Relaxed structures from a DFT study of the reaction CH3CH2OH* → CH3CHOH* + H* on Mo(110) precovered with 10.7 O per nm²

They can include metastable forms and reference structures, such as a clean host or a free molecule. Learned potentials proposed many of the starting structures, and made any amorphous part.

A slab (Mo64O12), relaxed in rev-vdW-DF2 with the first 32 atoms held:
76
Lattice="10.9074 0 0 -3.6358 10.2836 0 0 0 25" pbc="T T F"
Mo 0 0 6
Mo 2.727 0 6
Mo 5.454 0 6
Mo 8.181 0 6
Mo -0.909 2.571 6
Mo 1.818 2.571 6
Mo 4.545 2.571 6
Mo 7.272 2.571 6
Mo -1.818 5.142 6
Mo 0.909 5.142 6
Mo 3.636 5.142 6
Mo 6.363 5.142 6
Mo -2.727 7.713 6
Mo 0 7.713 6
Mo 2.727 7.713 6
Mo 5.454 7.713 6
Mo 0.909 1.285 8.226
Mo 3.636 1.285 8.226
Mo 6.363 1.285 8.226
Mo 9.089 1.285 8.226
Mo 0 3.856 8.226
Mo 2.727 3.856 8.226
Mo 5.454 3.856 8.226
Mo 8.181 3.856 8.226
Mo -0.909 6.427 8.226
Mo 1.818 6.427 8.226
Mo 4.545 6.427 8.226
Mo 7.272 6.427 8.226
Mo -1.818 8.998 8.226
Mo 0.909 8.998 8.226
Mo 3.636 8.998 8.226
Mo 6.363 8.998 8.226
Mo 2.731 0.031 10.447
Mo 0.901 5.17 10.446
Mo -2.674 7.677 10.441
Mo -0.002 7.746 10.438
Mo -0.892 2.549 10.454
Mo 7.297 2.51 10.472
Mo 1.806 2.586 10.487
Mo 4.551 2.567 10.463
Mo -1.775 5.118 10.458
Mo 3.639 5.119 10.495
Mo 6.397 5.082 10.482
Mo 5.503 7.644 10.49
Mo 2.731 7.691 10.487
Mo 4.567 10.209 10.466
Mo -3.59 10.263 10.488
Mo 1.826 10.275 10.473
Mo 6.565 8.712 12.643
Mo 9.138 0.899 12.679
Mo 6.436 1.166 12.737
Mo 3.69 1.403 12.689
Mo 0.808 1.54 12.733
Mo 8.29 3.469 12.7
Mo 5.551 3.725 12.743
Mo 2.736 3.983 12.69
Mo -0.003 4.113 12.675
Mo 7.406 6.003 12.686
Mo 4.677 6.336 12.749
Mo 1.841 6.537 12.675
Mo -0.91 6.706 12.672
Mo 3.748 8.867 12.738
Mo 0.978 9.088 12.664
Mo -1.699 9.239 12.697
O -2.684 7.705 13.637
O -0.795 2.451 13.673
O -1.671 5.081 13.667
O 2.137 0.583 13.845
O 7.778 0.203 13.942
O 4.943 0.375 13.902
O 6.869 2.774 13.942
O 4.007 3.027 13.91
O 5.974 5.356 13.942
O 3.146 5.579 13.877
O 5.151 7.982 13.889
O 2.236 8.111 13.897
